Simulation summary

## bare TiN(100), reaction [C6H6N]* + Ru(PhEt)(Et-chd) → [C6H6N]Ru(PhEt)* + Et-chd (Ru(PhEt)(Et-chd) = (1-ethyl-1,4-cyclohexadiene)(ethylbenzene)ruthenium) at a full inhibitor layer of aniline (bound by aniline → C6H6N* + ½ H2; 4.5 per nm²), less one molecule per cell,, 1.78 nm² cell, gas at 10 Pa
transition-state theory on optB88-vdW//r2SCAN+rVV10 results
remark: not checked against measurements; from a constrained structure, not a true saddle; its electronic state is in doubt; with estimated vibrations
Arrhenius activation energy of the reaction from the adsorbed state at 250 °C: 2.41 eV
log10 of the surface reaction rate constant relative to the adsorbed state, k in s⁻¹, T = 250 °C: -9.3

## ethylenediamine-mediated hydrolysis of the organosilicate low-k model compound Si(OSiH3)3–CH3 at its Si–C bond in aqueous medium, with 3 extra explicit water molecules and 1 M etchant, via an associative route
LC-ωPBE-D3(BJ)/SMD//B3LYP-D4 results
remark: this method missed its lab check
ΔG of the reactant complex vs. separated reactants (25 °C): 28.2 kJ/mol
Gibbs free energy difference ΔG at 25 °C of transition state 1 (Si-O formation accompanied by H transfer) with respect to the sum of the isolated reactants: 73.3 kJ/mol
ΔG_IM relative to the sum of the isolated reactants (adduct intermediate, T = 25 °C): 49.0 kJ/mol
ΔG_TS2 relative to the free reactants (Si-C breaking with H transfer, T = 25 °C): 160.5 kJ/mol
Gibbs free energy of the product complex relative to the separated reactants at 25 °C: -74.3 kJ/mol

## gas-phase reaction TaCl5(NMe3) → TaCl5 + NMe3
ωB97M-V//PBE0-D3(BJ) results
remark: not checked against measurements
DH_298 (bond dissociation enthalpy): 102.8 kJ/mol
free energy change ΔG for the reaction at 298 K, 1 bar: 53 kJ/mol
free energy change ΔG for the reaction at 500 K, 1 bar: 19 kJ/mol
free energy change ΔG for the reaction at 700 K, 1 bar: -14 kJ/mol

## gas-phase dissociative electron attachment e⁻ + chd → C6H7⁻ (SMILES [CH]1C=CC=CC1) + H, parent molecule: 1,3-cyclohexadiene
ωB97M-V//ωB97X-D3(BJ) results
remark: not checked against measurements
thermodynamic threshold energy at 0 K: 2.68 eV

## gas-phase reaction Ru(chd)(CO)2 + SiH3OH → RuH(OSiH3)(chd)(CO)2, second reactant: a molecular model of a lone silanol, in its smallest model; surface modeled: silica; chd: 1,3-cyclohexadiene
ωB97X-D3(BJ) results
Ru Hirshfeld charge (first reactant): 0.30 e
H–O interatomic distance for the bond undergoing reaction in the second reactant: 0.96 Å
Mayer bond order of the reacting H-O bond in the second reactant: 0.94

## reaction Mo(N(CH3)2)4* → Mo(CH3NCH2)(N(CH3)2)3* + H* on Si-terminated tetragonal MoSi2(112) precovered with 15.7 Si per nm², cell cross-section 1.65 nm^2
optB88-vdW//rev-vdW-DF2 results
remark: the same calculation in rev-vdW-DF2 missed its lab check on clean surfaces' barriers; the barrier may be too high, as the path starts above the reactants' lowest state; the layer rearranges into a lower form than its reference; the search may have missed a lower arrangement of the layer; the layer is metastable
energy of the activated complex relative to the reactant in the gas phase: -1.82 eV

## a 4-atom Cu cluster on monolayer MoS2, unreacted with the surface
r2SCAN+rVV10 results
remark: this method missed its lab check
energy of the heaped or upright form less the flat-lying form: 0.15 eV

## wurtzite Al0.75Sc0.25N doped with Ti (12.5% of cation sites), charge-compensated by cation vacancies (4.17% of cation sites), σ = 0, monodomain, single SQS configuration, Al28Sc12Ti6N48
PBEsol results
remark: not checked against measurements; functionals disagree widely
piezoelectric tensor component e33: 4.34 C/m²

## gaseous Zn(OH)(iPr-amd), name: (N,N'-diisopropylacetamidinato)(hydroxo)zinc
binary-encounter-Bethe (BEB) theory on Hartree-Fock orbitals with an ωB97M-V threshold results
remark: not checked against measurements
maximum total ionisation cross section by electron impact: 27.7 Å²
position of the maximum in the electron ionisation cross-section: 82 eV

## amorphous indium zinc oxide (In:Zn = 1:3) with self-trapped holes forming a peroxide defect of charge +2
HSE06 results
remark: a learned potential made the glass; not checked against measurements, and a related check on crystals missed
σ[ε(+2/0)] across sites at the VBM: 0.25 eV
standard deviation among valence-band-edge sites of the +2/0 charge-state transition level referenced to the valence band maximum: 0.21 eV

## wurtzite Al0.75Sc0.25N in which Mg replaces 12.5% of the cations and 4.17% of the N sites are left vacant for charge compensation, zero stress, single Al30Sc12Mg6N46 SQS, lowest-energy unconstrained switching path found, 48 f.u. reversed
PBEsol results
remark: not checked against measurements
switching barrier E_b: 16.9 meV per formula unit

## I substituting for one Mo atom at a depth of 4.1 Å in Si-terminated Mo3Si(110)
rev-vdW-DF2 results
remark: this method missed its lab check on pure metals
I_Mo defect formation energy with chemical potentials fixed by gas-phase HI minus ½ H2 for I and the elemental solid for Mo: 4.97 eV

## freestanding (100)-oriented tetragonal HfO2 (P42/nmc) thin film with a thickness of 8 cation layers, indexed with a = 3.6 Å, b = 3.6 Å, c = 5.2 Å, O adatoms in a peroxo configuration, 3 per 37 Å² cell on each face
r2SCAN+rVV10 results
remark: not checked against measurements; it may have no barrier to the lower form; only metastable
effective CN in cation plane 7, counted from the surface of higher vacuum energy: 6.7
effective CN in cation plane 8, counted from the surface of higher vacuum energy: 7.0

## bare C54 TiSi2(001) surface, MoCl5 adsorbed on a full inhibitor layer of aniline (bound by aniline → C6H6N* + H*; 4.5 per nm²), less one molecule per cell,, simulation cell cross-section 1.57 nm²
rev-vdW-DF2//r2SCAN+rVV10 results
remark: not checked against measurements; the slab has a lower form
molecular ΔE_ads (negative for binding): -1.98 eV

## InGaZnO4 (space group P2/m), vacancy of O next to a vacancy of Zn, with its cations ordered, in its lowest form at each charge
HSEsol results
remark: not checked against measurements
lowest eigenvalue of the elastic dipole tensor in charge state 0 (positive for lattice expansion): -3.6 eV
second-largest principal component of the elastic dipole tensor for charge state 0 (positive if the defect expands the lattice): 0.7 eV
highest principal component of the elastic dipole tensor, P_max (charge state 0, positive for expansion of the host): 6.0 eV

## the gas-phase ion-pair formation e⁻ + Mo(CO)4(NH3) → Mo(CO)3(NH3)⁻ + CO⁺ + e⁻
B2GP-PLYP-D3(BJ)//ωB97X-D3(BJ) results
remark: not checked against measurements
thermodynamic threshold energy at 0 K: 14.81 eV

## c-indium sesquioxide, boron atom occupying an indium lattice site, 24d Wyckoff site with 6 oxygen neighbors, average site–O distance 2.19 Å
r2SCAN results
nearest-neighbor B-O distance (charge state +1): 1.41 Å
displacement of B from the lattice site in charge state +1: 1.00 Å
nearest-neighbor B-O distance (charge state 0): 1.41 Å
displacement of B from the lattice site in charge state 0: 1.04 Å

## trimethyl(pyrrolidino)silane adsorbed on bare Co(0001), molecular adsorption, coverage 0.68 nm⁻²
r2SCAN+rVV10 results
remark: at best metastable, as a reacted form is lower in r2SCAN+rVV10
net QTAIM charge of the adsorbate: 0.00 e
work function change upon adsorption: -1.13 eV
unsigned net spin moment of the adsorbate by Hirshfeld population analysis: 0.06 μ_B

## zinc blende GeSi (space group No. 216), bromine atom occupying a germanium lattice site
DD-RSH-CAM results
remark: a charge may not be stable; a lower state may be missing
transition level ε(1+/2+) measured from the VBM: 0.08 eV
transition level ε(1+/2+) measured down from the CBM: 0.92 eV

## gas-phase DEA reaction ScFCl2 + e⁻ → ScFCl + Cl⁻
B2GP-PLYP-D3(BJ)//ωB97X-D3(BJ) results
remark: not checked against measurements
thermodynamic threshold energy at 0 K: 1.73 eV

## β-trisilicon tetranitride, iron atom occupying a silicon lattice site, charge +1, spin 5/2, about Cs symmetry, nucleus: Si with 4 N at 1.71 to 1.76 Å, 3.23 Å from the atom with the most spin
PBEsol on HSE06 geometries results
remark: a state with opposed spins is lower; not HSE06's ground state; not a gapped ground state in this method; the isotropic part lacks core polarization
²⁹Si a_iso: 1.24 MHz
²⁹Si dipolar hyperfine coupling T (A∥ = a_iso + 2T): -0.37 MHz

## the 180° domain wall on (100) in tetragonal BaTiO3, at -2% biaxial strain across the polar axis
PBEsol results
remark: not checked against measurements
σ_DW: 22.2 mJ/m²
Peierls barrier of the domain wall per unit area: 91.8 mJ/m²
polarization change across the domain wall: 93.8 μC/cm2

## amorphous In-Ga-Zn oxide (In:Ga:Zn = 3:2:1), Zn atom (bonded to 4 O at 1.92 to 2.16 Å), defect-free, quenched sample 1
HSE06 on r2SCAN geometries results
remark: such values missed their lab check; a learned potential made the glass
nuclear quadrupole coupling constant C_Q of ⁶⁷Zn: 33.5 MHz

## dissociative attachment of a free electron to CH2SiH3 (gas phase, products SiH2CH2⁻ and H), parent molecule: silylmethyl radical
CCSD(T)//ωB97X-D3(BJ) results
remark: not checked against measurements
thermodynamic threshold energy at 0 K: 2.25 eV

## a-InGaZnO (In:Ga:Zn = 1:4:1), Ga atom (bonded to 4 O at 1.84 to 1.90 Å), defect-free quenched configuration #1
HSE06 on r2SCAN geometries results
remark: such values missed their lab check; a learned potential made the glass; the sign means little, as η is near 1
⁷¹Ga quadrupolar coupling constant C_Q: -16.2 MHz

## three-step thermal ALD of Ir on the Ir(111) surface with sequential Ir(CH2CHCH2)3, NH3 and H2 exposures, doses: 10 Pa for 2 s then 100 Pa for 10 s then 100 Pa for 10 s, with 5 s purges
a mean-field microkinetic model on optB88-vdW//rev-vdW-DF2 (worse than guessing on published processes) results
remark: this model missed its lab check; the precursor already loosens a ligand as it lands; the model has no sink for the precursor's carbon, so any that stays limits growth; self-limited growth, with solid C favoured
net Ir gain per ALD cycle at a substrate temperature of 100 °C: 0.19 atoms/nm²
net Ir gain per ALD cycle at a substrate temperature of 200 °C: 0.73 atoms/nm²
net Ir gain per ALD cycle at a substrate temperature of 300 °C: 1.1 atoms/nm²

## CO2 adsorbed on Ru(10-15) with an O precoverage of 8.9 nm⁻², cell cross-section 1.35 nm^2
r2SCAN+rVV10//rev-vdW-DF2 results
remark: the same calculation in rev-vdW-DF2 missed its lab check on clean surfaces; the search may have missed a lower arrangement of the layer; it binds differently on the clean surface
change in E_ads with respect to the pristine surface (positive = less strongly bound): 0.98 eV

## B4C (space group Cm), interstitial Ni
HSE06 results
remark: a lower state may be missing; this method missed its lab check on levels
300 K emission peak width (FWHM) for capture of a CBM electron by the +1 charge state: 0.34 eV

## bare Mo(110), O atom (in C4O4W; bonded to C) of the adsorbed product of the step W(CO)5* → W(CO)4* + CO* (earlier: W(CO)6 dissociates at its bond to CO), coverage 0.89 per nm²
r2SCAN+rVV10 results
remark: the product may have lower forms
interatomic distance between bonded O and C atoms: 1.14 Å
z coordinate relative to the highest non-hydrogen atom of the slab without adsorbate: 4.9 Å

## N on O's site in amorphous Ga-Zn oxide (Ga:Zn = 2:1), at an O site originally bonded to Ga at 1.85 Å, Ga at 2.03 Å, Zn at 2.12 Å, Zn at 2.15 Å
HSE06 (relaxed in HSE06) results
remark: a learned potential made the glass; not checked against measurements, and a related check on crystals missed; one site in one model
transition level ε(1-/0) measured down from the CBM: 1.50 eV
transition level ε(1-/0) measured from the VBM: 1.39 eV

## 7 atomic layers of N-terminated rocksalt TaN(111) between CsCl-type RuAl(110) leads, layers named in order from the bottom, domain matching 8:12:8 in surface cells, strain within 3%, close-packed rows offset in azimuth by 7° then 7° relative to the preceding layer
PBEsol results
remark: the same calculation in r2SCAN missed its lab check; an idealized interface; a layer is distorted or partly rebuilt
work of adhesion between TaN and upper RuAl: 2.13 J m⁻²

## amorphous SiO2 film surface with an areal OH density of 4.1/nm², reaction [C2H2N3]* + Ru(tmm)(CO)3 → [C2H2N3]Ru(tmm)(CO)2* + CO (Ru(tmm)(CO)3 = tricarbonyl(trimethylenemethane)ruthenium) at a full inhibitor layer of 1,2,4-triazole (bound by triazole + OH* → C2H2N3* + H2O; 3.4 per nm²), less one molecule per cell,, cell footprint 1.45 nm², gas pressure set to 10 Pa
transition-state theory on r2SCAN+rVV10 results
remark: not checked against measurements; from a constrained structure, not a true saddle; one patch of a glass that a learned potential made; the slab has a lower form; with estimated vibrations
log10 of net reaction events per site per second at 150 °C, disregarding competing reactions: -16.7
log10 of net reaction events per site per second at 250 °C, disregarding competing reactions: -13.7
log10 of net reaction events per site per second at 350 °C, disregarding competing reactions: -11.6